DFT results

EAM (force field) run on orthorhombic TiMo (No. 65), (010) surface, t_film = 9.2 Å finished: surface energy = 1.8 J m-2
HSE06@PBE run on wurtzite ZnSe (P63mc), (10-10) surface, 6.9 Å film finished: ionisation energy = 6.3 eV [lab value: ZnSe (F-43m): ionisation energy = 6.82 eV (vacuum-cleaved surface)]
DFT (PBE) run on α-Ge₃N₄ finished: a-axis lattice constant = 8.304 Å, unit-cell edge length c = 6.006 Å [lab value: a = 8.202, c = 5.941 Å (α)]
SCAN run on hexagonal WSiC₂ (No. 186), neutral C monovacancy (next to 1 Si and 3 W), 32-atom simulation cell, with respect to the elemental phases (remark: doubtful: it includes the strain energy of another functional's geometry) finished: E_f = -0.1 eV
DFT (PBE) run on orthorhombic CuAgO (No. 67) finished: crystallographic density Dx = 6.562 g/cm^3, mean NN distance = 1.936 Å, a-axis lattice constant = 6.051 Å, unit cell dimension b = 7.452 Å, unit-cell edge length c = 4.207 Å, mean nearest-neighbour (NN) distance of copper for a coordination number of 2 = 1.828 Å
DFT (PBE) run on monoclinic ordered Ge₁.₅Si₁.₅N₄ (No. 6), Al-for-Si substitution (site 1 of 3), on 1 of 6 sublattice sites (remark: doubtful: it includes the strain energy of another functional's geometry) finished: substitutional energy = 0.9 eV
DFT-LDA run on SnP (I4mm), (110) surface, 8.1 Å film (remark: doubtful: it includes the strain energy of another functional's geometry) finished: surface energy = 0.7 J m-2
revPBE run on rhombohedral ordered Ga₀.₈Al₀.₂P (No. 160), (112̄0) surface, t_film = 5.7 Å finished: conduction band minimum below the vacuum level = 4.8 eV